{"compound": "glassy InGaZnO4", "system": "reaction Zn-O + H2S → Zn-SH + H-O of one molecule with one Zn-O bond, a single representative Zn–O bond, 1.92 Å, whose attacked Zn has 4 O nearest neighbours and whose leaving O has 1 Ga, 1 Zn and 1 In at angles of 110° and 113° to it", "method": "transition-state theory on r2SCAN+rVV10", "remark": "not checked against measurements; a learned potential made the glass; other bonds change too; may be several orders of magnitude too high; the search is unsure in glasses with a metal; no tunnelling or back reaction", "log10 of the rate constant in s⁻¹ (once the molecule is beside the bond, 25 °C)": 8.1, "log10 of the rate per bond in s⁻¹ (in equilibrium with the gas at 1 bar, 25 °C)": -65.4}
{"compound": "in-plane H diffusion in the Σ5 (210)/[001] symmetric tilt GB of BCC Nb", "method": "RPBE", "remark": "the same calculation in r2SCAN missed its lab check", "migration barrier of the interstitial H (along [001]) [eV]": 0.20, "migration barrier of the interstitial H (along [1-20]) [eV]": 0.30}
{"compound": "wurtzite AlN with Sr on 12.5% of the cation sites and Sn on 12.5% of the cation sites", "system": "stress-free, one quasi-random Al36Sr6Sn6N48 cell, uniform polarization reversal through the layered hexagonal structure", "method": "HSE06 on r2SCAN+rVV10 geometries", "remark": "not checked against measurements", "switching barrier [meV per formula unit]": 275.6}
{"compound": "Ni3Al", "space_group": "Pm-3m", "system": "Br migration by the interstitial mechanism, on the way Br takes a site of Ni and pushes that atom out, under 1 bar of Br2, as if the solution stayed dilute and no compound formed", "method": "PBEsol + harmonic transition-state theory on rescaled r2SCAN geometries and vibrations", "remark": "not checked against measurements; run without spin, though r2SCAN would give the crystal moments; the small cell strains the interstitial, raising its energy; the small cell strains the saddle, raising its energy", "log10 of the permeability in atoms/(m s) (100 °C)": -64.2, "log10 of the permeability in atoms/(m s) (400 °C)": -27.9, "log10 of the permeability in atoms/(m s) (800 °C)": -11.0}
{"compound": "cubic Y2O3", "space_group": "Ia-3", "system": "Ge on Y's site, charge 0, spin 1/2, on the Y site with 6 O at a mean 2.28 Å, about C3 symmetry, nucleus: Ge with 3 O at 1.89 Å, part of the defect and with the most spin", "method": "DFT-HSE06", "remark": "this charge is never the stable one; the isotropic part lacks core polarization", "principal ⁷³Ge hyperfine value (smallest in size) [MHz]": -937, "principal ⁷³Ge hyperfine value (middle in size) [MHz]": -937, "principal ⁷³Ge hyperfine value (largest in size) [MHz]": -980}
{"compound": "pristine molybdenum (110) substrate", "system": "surface Mo atom (bonded to H and 10 Mo; level with the adsorbate-free surface's top heavy atom) beside intact adsorbed Ta(NtBu)(NEt2)3, coverage = 0.65/nm2", "method": "r2SCAN on r2SCAN+rVV10 geometries", "Bader charge of Mo (ground state) [e]": 0.04, "Bader charge of Mo (with the core hole, counting its charge) [e]": -0.39}
{"compound": "the gas-phase protolysis GaH2(CH3) + H2 → GaH3 + CH4", "method": "ωB97X-D3(BJ)", "reaction entropy at 298 K and 1 bar [J/(mol K)]": -6.0, "zero-point contribution to the reaction enthalpy [kJ/mol]": 13.3}
{"compound": "pristine Rh(111) slab", "system": "band of the skeletal bend at CH bonded to two C and Rh (the 2nd highest in wavenumber of 3 such; 2 modes per cell) at the reacting site after the step RuCp2 → Ru(C5H5)* + C5H5*, 1.0 nm² surface cell", "method": "r2SCAN+rVV10", "remark": "such values missed their lab check in r2SCAN+rVV10; the product may have lower forms", "harmonic wavenumber of the band's lowest mode [cm-1]": 595, "harmonic wavenumber of the band's highest mode [cm-1]": 611}
{"compound": "H-terminated Si(110) (apart from the reaction site)", "system": "band of the Si-H stretch of SiH3 bonded to Si (the lower in wavenumber of 2 such; 2 modes per cell) at the reacting site after the step SiH3CH3(g) → SiH3* + CH3* (at two bonded surface atoms (bare Si and bare Si)), 1.3 nm² surface cell", "method": "rev-vdW-DF2", "remark": "the product may have lower forms", "harmonic wavenumber (intensity-weighted mean) [cm-1]": 2130}
{"compound": "wurtzite aluminum nitride", "space_group": "P63mc, no. 186", "system": "Sc-Si pair (Sc_Al–Si_Al), charge 0, spin 1/2, about C1 symmetry, nucleus: Al with 4 N at 1.87 to 1.90 Å, 5.32 Å from the atom with the most spin", "method": "DFT-HSE06", "remark": "the isotropic part lacks core polarization", "isotropic ²⁷Al hyperfine coupling a [MHz]": 33.6, "axial ²⁷Al hyperfine coupling b (A∥ = a + 2b) [MHz]": 1.21}
{"compound": "α-cristobalite SiO2(101) with 4.9 single silanols per nm²", "system": "surface O atom (bonded to H and Si, and to Mg of the adsorbate; level with the adsorbate-free surface's top heavy atom; one of 2 alike) beside the adsorbed product of the step O-Mg(C5H5)* + O3 → O-Mg(C5H5O3)* (earlier: MgCp2 binds at O-H and loses Cp as CpH), coverage 0.61 per nm²", "method": "r2SCAN ΔSCF on r2SCAN+rVV10 geometries", "remark": "its lab check passed, but had no case like this; the product may have lower forms", "core-level O 1s binding energy (from the vacuum level of the adsorbate-free surface, calibrated to one measured line) [eV]": 539.09, "core-level O 1s binding-energy shift (relative to the substrate's own line) [eV]": 1.12, "initial-state part of the O 1s shift (relative to the substrate's own line) [eV]": 0.69, "final-state (screening) part of the O 1s shift (relative to the substrate's own line) [eV]": 0.43}
{"compound": "amorphous In-Ga oxide (In:Ga = 1:1)", "system": "12 non-hydroxyl O atoms (those within 4 Å of the defect) at interstitial H (charge -1; as a hydroxyl; nearest metals Ga at 2.3 Å, Ga at 2.5 Å, In at 2.5 Å, In at 3.2 Å and In at 3.2 Å)", "method": "DFT-r2SCAN", "remark": "not checked against measurements; a learned potential made the glass; metals trap two of the electrons, and in HSE06 such forms are almost never as stable as charge +1; includes a lasting rearrangement of the glass; without the cell's charged background, about 0.2 eV higher per unit of positive charge", "mean initial-state O 1s binding-energy shift (relative to the same atoms without the defect) [eV]": -0.18}